DFT results

- Ti$_2$CO$_6$ [C222]: PBE (remark: doubtful: the cell and its end members may not have kept one structure) ΔH$_{mix}$ relative to TiO$_2$ (P6222) and CO$_2$ (P6222) -110.3 meV per atom